We ran r2SCAN meta-GGA on SrMgZnAgSi2 (Cm) and found that its density of states within about 0.4 eV of the Fermi level is 0.313 states/eV per atom.
When HfNbNi (P4/nmm) is calculated with WC, the density of states within about 0.4 eV of the Fermi level is 0.832 states/eV per atom.
When Ca2Co2BSi (C2/m) is calculated with HISS, the density of states within about 0.4 eV of the Fermi level is 0.314 states/eV per atom.
When HfMnGe (P-62m) is calculated with HSE06 hybrid DFT, the density of states within about 0.4 eV of the Fermi level is 0.259 states/eV per atom, the spin polarisation near the Fermi level is -42.65 % and the largest spin moment on one atom is 3.881 μB.
When MnFe2Al3 (Cmmm) is calculated with DFT-LDA, the density of states within about 0.4 eV of the Fermi level is 0.835 states/eV per atom and the largest spin moment on one atom is 2.328 μB.
We ran WC on Mg2GaSi (C2) and found that its density of states within about 0.4 eV of the Fermi level is 0.230 states/eV per atom.
When MoVC (I-42d) is calculated with r2SCAN+SOC, the density of states within about 0.4 eV of the Fermi level is 0.692 states/eV per atom.
When ordered Ga0.6Al0.4Bi (C2) is calculated with DFT-LDA, the density of states within about 0.4 eV of the Fermi level is 0.058 states/eV per atom.
We ran HSE06 hybrid DFT on ordered Ba0.25Ca0.75Sn2 (R32) and found that its density of states within about 0.4 eV of the Fermi level is 0.201 states/eV per atom.
We ran HISS on Ta2V2Si4Sb3P (I4mm) and found that its density of states within about 0.4 eV of the Fermi level is 0.139 states/eV per atom and its energy of mixing from TaVSi2Sb2 and TaVSi2P2 in the P4mm structure is 78.48 meV/atom.
When Y2ScPt6Pd3 (C2/m) is calculated with DFT (PBEsol), the density of states within about 0.4 eV of the Fermi level is 0.682 states/eV per atom, the shear modulus (Hill average) is 78.05 GPa, the Young's modulus (Hill average) is 205.5 GPa, the highest zone-centre vibration of the computed cell is 226.3 cm⁻¹, the energy of mixing from YPt2Pd and ScPt2Pd in the P4/mmm structure is 9.320 meV/atom and the Poisson's ratio (Hill average) is 0.317.
We ran WC on Ca2Pd2CoNiP4 (C222) and found that its density of states within about 0.4 eV of the Fermi level is 0.543 states/eV per atom, its spin polarisation near the Fermi level is -15.70 % and its largest spin moment on one atom is 0.864 μB.
When Co2ZrSi2 (Fmmm) is calculated with DFT (PBEsol), the density of states within about 0.4 eV of the Fermi level is 0.570 states/eV per atom.
We ran rev-vdW-DF2 on La3Cd2Sn2 (Immm) and found that its density of states within about 0.4 eV of the Fermi level is 0.899 states/eV per atom.
When Ta3Co3Rh2 (Amm2) is calculated with TM, the density of states within about 0.4 eV of the Fermi level is 0.876 states/eV per atom and the energy of mixing from Ta3Rh5 and Ta3Co5 in the Cmmm structure is 28.21 meV/atom.
When ZrTiTa10 (C2/m) is calculated with rev-vdW-DF2, the density of states within about 0.4 eV of the Fermi level is 1.397 states/eV per atom.